Simulation summary

crystal & space group & functional & remark & result \\
\hline
CdHg$_{3}$Zn$_{4}$Se$_{8}$ & R3m & PBE & doubtful & shear modulus (Hill average) 17.88 GPa; Young's modulus (Hill average) 47.72 GPa; elastic constant C11 72.67 GPa; elastic constant C12 35.46 GPa; elastic constant C13 31.99 GPa; elastic constant C33 88.57 GPa \\
Ag$_{2}$Bi$_{2}$SeS$_{3}$ & R$\bar{3}$m & PET-OMat-S (machine-learned potential) & - & shear modulus (Hill average) 14.56 GPa; Young's modulus (Hill average) 40.25 GPa; elastic constant C11 90.39 GPa; elastic constant C12 48.53 GPa; elastic constant C13 43.51 GPa; elastic constant C33 66.91 GPa \\
NaLiTa$_{2}$O$_{6}$ & R3 & SevenNet-0 (machine-learned potential) & - & shear modulus (Hill average) 31.30 GPa; Young's modulus (Hill average) 81.69 GPa; elastic constant C11 179.8 GPa; elastic constant C12 87.99 GPa; elastic constant C13 22.64 GPa; elastic constant C33 80.97 GPa \\
SnSi$_{3}$Ge$_{4}$ & P$\bar{4}$3m & PBE & - & shear modulus (Hill average) 46.61 GPa; Young's modulus (Hill average) 112.7 GPa; energy of mixing from SiGe and SnGe in the F-43m structure 41.22 meV/atom; Poisson's ratio (Hill average) 0.209; Vickers hardness (empirical estimate) 7.039 GPa; longitudinal speed of sound in a polycrystal 5.418 km/s \\
CuAu-ordered AlGaN$_{2}$ & P$\bar{4}$m2 & PET-OMat-S (machine-learned potential) & - & shear modulus (Hill average) 115.2 GPa; Young's modulus (Hill average) 284.8 GPa; energy of mixing from GaN and AlN in the F-43m structure 1.529 meV/atom; Poisson's ratio (Hill average) 0.236; longitudinal speed of sound in a polycrystal 8.490 km/s; transverse speed of sound in a polycrystal 4.989 km/s \\
Ge$_{18}$SnSi & Cm & GFN1-xTB (tight binding) & - & shear modulus (Hill average) 31.49 GPa; Young's modulus (Hill average) 82.03 GPa; highest zone-centre vibration of the computed cell 327.5 cm⁻¹; energy of mixing from Ge9Si and Ge9Sn in the R3m structure -6.291 meV/atom; Poisson's ratio (Hill average) 0.302; Vickers hardness (empirical estimate) 4.756 GPa \\
NbMo$_{2}$ & Fmmm & PET-MAD-S 1.6 (machine-learned potential) & - & shear modulus (Hill average) 76.98 GPa; Young's modulus (Hill average) 199.1 GPa; Poisson's ratio (Hill average) 0.293; longitudinal speed of sound in a polycrystal 5.238 km/s; transverse speed of sound in a polycrystal 2.834 km/s; elastic Debye temperature 370.2 K \\
Ga$_{2}$InAlO$_{6}$ & Cm & MACE-MPA-0 (machine-learned potential) & - & shear modulus (Hill average) 48.22 GPa; Young's modulus (Hill average) 129.0 GPa; highest zone-centre vibration of the computed cell 716.8 cm⁻¹; Poisson's ratio (Hill average) 0.337; longitudinal speed of sound in a polycrystal 6.000 km/s; transverse speed of sound in a polycrystal 2.974 km/s \\
Hf$_{5}$Zr$_{3}$Si$_{8}$ & C2 & PET-OMat-S (machine-learned potential) & - & shear modulus (Hill average) 88.20 GPa; Young's modulus (Hill average) 220.1 GPa; highest zone-centre vibration of the computed cell 402.6 cm⁻¹; energy of mixing from ZrSi and HfSi in the Cmcm structure -2.037 meV/atom \\
Mo$_{4}$S$_{3}$Se$_{2}$Te$_{3}$ & P3m1 & PBE+D3(BJ) & doubtful & shear modulus (Hill average) 36.32 GPa; Young's modulus (Hill average) 89.88 GPa; elastic constant C11 160.1 GPa; elastic constant C12 65.12 GPa; elastic constant C13 14.05 GPa; elastic constant C33 70.37 GPa \\
In2GaAlS6 & R3 & PET-OMat-S+D3(BJ) (machine-learned potential) & - & shear modulus (Hill average) 27.46 GPa; Young's modulus (Hill average) 74.04 GPa; elastic constant C11 139.3 GPa; elastic constant C12 72.20 GPa; elastic constant C13 49.86 GPa; elastic constant C33 117.7 GPa \\
In$_{4}$Sb$_{2}$AsP & P$\bar{4}$2m & PET-OMAD-S (machine-learned potential) & - & shear modulus (Hill average) 21.80 GPa; Young's modulus (Hill average) 56.86 GPa; highest zone-centre vibration of the computed cell 279.9 cm⁻¹; energy of mixing from In4AsP3 and In4Sb3As in the P-43m structure 21.98 meV/atom; Poisson's ratio (Hill average) 0.304; Vickers hardness (empirical estimate) 3.292 GPa \\
NbZrCN & P3m1 & SevenNet-l3i5 (machine-learned potential) & - & shear modulus (Hill average) 139.2 GPa; Young's modulus (Hill average) 358.1 GPa; elastic constant C11 454.3 GPa; elastic constant C12 190.6 GPa; elastic constant C13 184.9 GPa; elastic constant C33 491.6 GPa \\
thallium gallium telluride & I4/mcm & PBE & - & shear modulus (Hill average) 11.70 GPa; Young's modulus (Hill average) 29.69 GPa; elastic constant C11 31.31 GPa; elastic constant C12 15.18 GPa; elastic constant C13 11.56 GPa; elastic constant C33 57.94 GPa \\
KAgLi$_{2}$Ta$_{2}$Nb$_{2}$O$_{12}$ & R3 & MACE-MPA-0 (machine-learned potential) & - & shear modulus (Hill average) 33.01 GPa; Young's modulus (Hill average) 85.97 GPa; elastic constant C11 140.3 GPa; elastic constant C12 27.01 GPa; elastic constant C13 36.99 GPa; elastic constant C33 174.3 GPa \\
GaAl$_{3}$Sb$_{3}$As & Pm & PET-MAD-S 1.6 (machine-learned potential) & - & shear modulus (Hill average) 30.51 GPa; Young's modulus (Hill average) 77.23 GPa; highest zone-centre vibration of the computed cell 330.9 cm⁻¹; energy of mixing from GaAl3Sb4 and GaAl3As4 in the Pm structure 21.69 meV/atom; Poisson's ratio (Hill average) 0.266; Vickers hardness (empirical estimate) 4.607 GPa \\
In$_{3}$Ga$_{2}$P$_{3}$As$_{2}$ & R3m & PET-OMat-S (machine-learned potential) & - & shear modulus (Hill average) 32.60 GPa; Young's modulus (Hill average) 82.44 GPa; elastic constant C11 105.7 GPa; elastic constant C12 36.61 GPa; elastic constant C13 29.75 GPa; elastic constant C33 121.6 GPa \\
HfZr2N3 & Pmmn & MACE-MPA-0 (machine-learned potential) & - & shear modulus (Hill average) 127.8 GPa; Young's modulus (Hill average) 329.4 GPa; Poisson's ratio (Hill average) 0.289; longitudinal speed of sound in a polycrystal 6.818 km/s; transverse speed of sound in a polycrystal 3.716 km/s; elastic Debye temperature 538.2 K \\
Ta$_{2}$MoCo & Fm$\bar{3}$m & EAM (force field) & - & shear modulus (Hill average) 50.15 GPa; Young's modulus (Hill average) 137.2 GPa; elastic constant C11 202.7 GPa; elastic constant C12 158.4 GPa; elastic constant C44 85.79 GPa \\
SnPtS$_{4}$ & P2/m & PET-MAD-S 1.6+D3(BJ) (machine-learned potential) & - & shear modulus (Hill average) 29.10 GPa; Young's modulus (Hill average) 72.04 GPa; Poisson's ratio (Hill average) 0.238 \\
Cd$_{3}$HgTe$_{3}$S & Cm & SevenNet-l3i5 (machine-learned potential) & - & shear modulus (Hill average) 11.70 GPa; Young's modulus (Hill average) 31.65 GPa; highest zone-centre vibration of the computed cell 215.6 cm⁻¹; energy of mixing from Cd3HgTe4 and Cd3HgS4 in the Cm structure 28.52 meV/atom; Poisson's ratio (Hill average) 0.352; longitudinal speed of sound in a polycrystal 2.965 km/s \\
GeC$_{2}$Si$_{7}$ & Cm & PET-OMAD-S (machine-learned potential) & - & shear modulus (Hill average) 68.23 GPa; Young's modulus (Hill average) 171.1 GPa; highest zone-centre vibration of the computed cell 758.9 cm⁻¹; energy of mixing from Ge3Si7 and C3Si7 in the Imm2 structure 88.08 meV/atom; Poisson's ratio (Hill average) 0.254; Vickers hardness (empirical estimate) 10.30 GPa \\
Mg6SiSn2 & Immm & PBEsol & doubtful & shear modulus (Hill average) 31.70 GPa; Young's modulus (Hill average) 77.78 GPa; Poisson's ratio (Hill average) 0.227; longitudinal speed of sound in a polycrystal 5.326 km/s; transverse speed of sound in a polycrystal 3.165 km/s; elastic Debye temperature 361.8 K \\
CdPSe$_{3}$ & R$\bar{3}$ & optB88-vdW & - & shear modulus (Hill average) 16.31 GPa; Young's modulus (Hill average) 41.96 GPa; elastic constant C11 79.35 GPa; elastic constant C12 29.94 GPa; elastic constant C13 15.83 GPa; elastic constant C33 37.84 GPa \\